Calculated properties

According to r²SCAN+rVV10, bis(hexafluoroacetylacetonato)copper adsorbed on amorphous SiO2 surface with an OH density of 4.1 nm⁻² (lateral cell area: 2.90 nm²) (remark: one patch of a glass that a learned potential made; the slab has a lower form) has an adsorption-induced change in cell dipole moment, positive with the positive end outward of -0.04 e Å, a zero-point vibrational energy correction to E_ads of 0.01 eV and an adsorption entropy ΔS_ads at 250 °C and 1 bar, harmonic approximation of -208 J/(mol K).
According to HSE06-D3(BJ)//r²SCAN+rVV10, the reaction C4H12NSi* + H2 → C4H13NSi + H* at a full inhibitor layer of bis(dimethylamino)dimethylsilane (bound by SiMe2(NMe2)2 + H* → SiC4H12N* + C2H7N; 2.0 per nm²) on Mo native oxide, modeled as a-MoO3 with 4.1 OH/nm² (lateral cell area: 1.46 nm²) (remark: r2SCAN+rVV10 missed its lab check on layers' densities and losses; one patch of a glass that a learned potential made) has a reaction energy between isolated reactants and isolated products of 1.84 eV.
At the optB88-vdW//r²SCAN+rVV10 level, the reaction MoCl5 → MoCl4* + Cl* at a full inhibitor layer of CF3C2H4SH (bound by CF3C2H4SH → C3H4SF3* + ½ H2; 6.1 per nm²) on bare tungsten(110) (lateral cell area: 1.48 nm²) (remark: not checked against measurements; an inhibitor lifts off the surface, over an unknown barrier; includes a rearrangement of the surface; the inhibitors move aside, over an unknown barrier; the top may be a constrained point on the way into the layer) shows an apparent activation energy relative to the separated reactants of 3.33 eV and a ΔE‡ shift of the TS level by the inhibitor (inhibited − uninhibited, best site on each) of 9.32 eV.
According to RPBE//r²SCAN+rVV10, the reaction hexyne → C6H9* + H* (by C-H scission; hexyne = 3-hexyne) on non-crystalline RuO2 skin on Ru(0001) carrying 3.8 OH groups per nm² (native oxide of ruthenium, modelled) (lateral cell area: 1.57 nm²) (remark: r2SCAN+rVV10 missed its lab check on barriers; its electronic state is in doubt; one patch of a glass that a learned potential made) has a barrier height measured from the adsorbed state of 0.97 eV and an apparent activation energy relative to the separated reactants of 1.66 eV.
According to transition-state theory on rev-vdW-DF2//r²SCAN+rVV10, the reaction RuO4 → RuO3* + O* at a full inhibitor layer of CF3COOH (bound by CF3COOH → C2O2F3* + ½ H2; 5.6 per nm²) on clean TiN(100) surface (1.78 nm² supercell, gas pressure 10 Pa) (remark: not checked against measurements; from a constrained structure, not a true saddle; its electronic state is in doubt; other bonds change too; the inhibitors move aside, over an unknown barrier; the top is only an upper limit; the top may be a constrained point on the way into the layer; with estimated vibrations) has a common logarithm of the forward reaction rate coefficient (per second, from the adsorbed state) at 250 °C of -13.4 and a base-10 logarithm of the per-site forward rate in s⁻¹ at 250 °C, assuming no reverse reaction of -23.9.
At the r²SCAN+rVV10 level, the reaction [C2H5O]* + Hf(NEtMe)4 → NEtMe* + [C2H5O]Hf(NEtMe)3 (Hf(NEtMe)4 = tetrakis(ethylmethylamido)hafnium) at a full inhibitor layer of ethanol (bound by EtOH + OH* → C2H5O* + H2O; 5.9 per nm²) on amorphous HfO2 surface with an OH density of 6.7 nm⁻² (lateral cell area: 1.19 nm²) (remark: not checked against measurements; crowded by its periodic images; from a constrained structure, not a true saddle; one patch of a glass that a learned potential made) shows a barrier height measured from the adsorbed state of 2.89 eV.
At the transition-state theory on ωB97M-V//r²SCAN+rVV10 level, (cyclopentadienyl)tris(dimethylamido)hafnium adsorbed on H-terminated Si(110) (one H per top-layer Si atom) (lateral cell area: 1.25 nm²) (remark: not checked against measurements) shows a common logarithm of k_des in s⁻¹ for the molecularly adsorbed species leaving intact at 150 °C of 11.4 and a common logarithm of k_des in s⁻¹ for the molecularly adsorbed species leaving intact at 250 °C of 12.9.
According to rev-vdW-DF2//r²SCAN+rVV10, bis(ethylcyclopentadienyl)ruthenium adsorbed on a full inhibitor layer of (dimethylamino)trimethylsilane (bound by SiMe3(NMe2) → SiC5H14N* + ½ H2; 2.2 per nm²) on bare ruthenium(10-10) (lateral cell area: 0.92 nm²) (remark: not checked against measurements; its electronic state is in doubt; r2SCAN+rVV10's magnetism here may be an artefact) has an energy change on adsorption of the intact molecule (negative if bound) of -0.97 eV.
According to RPBE//r²SCAN+rVV10, (cyclopentadienyl)tris(dimethylamido)hafnium adsorbed on bare WC(0001), ending in W (0.88 nm² cell) (remark: not checked against measurements) has an energy change on adsorption of the intact molecule (negative if bound) of 0.38 eV.
At the transition-state theory on r²SCAN+rVV10 (no better than guessing on published processes) level, the initial uptake of tricarbonyl(trimethylenemethane)ruthenium with no inhibitor on bare Cu(110) versus amorphous SiO2 with 4.1 OH per nm² (precursor at 10 Pa) (remark: this method missed its lab check on sticking probabilities; first steps on ideal surfaces, not a film's selectivity; one patch of a glass that a learned potential made; the limits are for a further step that takes 1 s or no time; the reference surface relaxed to a lower form; the slab has a lower form; this approach missed its lab check on selectivity; uptake on Cu(110) may be too high) shows a lower bound on the uptake rate on Cu(110) relative to that on SiO2 at 250 °C, as log10 of 7.3, a lower bound on the uptake rate on Cu(110) relative to that on SiO2 at 350 °C, as log10 of 7.0, an upper limit of the common logarithm of the uptake rate on Cu(110) divided by that on SiO2, 250 °C of 8.8 and an upper limit of the common logarithm of the uptake rate on Cu(110) divided by that on SiO2, 350 °C of 10.3.
At the transition-state theory on optB88-vdW//r²SCAN+rVV10 level, the reaction SiMe3(NMe2) → C5H14NSi* + H* (by C-H scission; SiMe3(NMe2) = (dimethylamino)trimethylsilane) on bare tantalum(110) (1.23 nm² supercell, gas pressure 10 Pa) (remark: r2SCAN+rVV10 missed its lab check on sticking probabilities) shows an Arrhenius activation energy Ea with the adsorbed state as initial state, T = 250 °C of 0.41 eV, a common logarithm of the forward reaction rate coefficient (per second, from the adsorbed state) at 250 °C of 7.5, a log10(k_rev/s⁻¹) at 250 °C of -4.5 and a log10 of the reactive sticking probability at 250 °C of -1.5.
According to transition-state theory on r²SCAN+rVV10, the reaction Ru(EtCp)(dmpd) → C14H19Ru* + H* (by C-H scission, on the surface's metal atoms; Ru(EtCp)(dmpd) = (2,4-dimethylpentadienyl)(ethylcyclopentadienyl)ruthenium) on bare cubic TaN(100), distorted (1.54 nm² supercell, gas pressure 10 Pa) (remark: this method missed its lab check on sticking probabilities; a higher saddle may lie on the way; a structure isn't fully relaxed; assumes that the H is carried off; crowded by its periodic images; its electronic state is in doubt; other bonds change too; the adsorbed molecule has a nearly broken bond; the ideal slab's distortion is peculiar to this cell) has a base-10 logarithm of the per-site net rate in s⁻¹ at 150 °C, assuming no competing reactions of -3.9, a base-10 logarithm of the per-site net rate in s⁻¹ at 250 °C, assuming no competing reactions of -0.3, a base-10 logarithm of the per-site net rate in s⁻¹ at 350 °C, assuming no competing reactions of 2.0 and a base-10 logarithm of the per-site net rate in s⁻¹ at 450 °C, assuming no competing reactions of 3.6.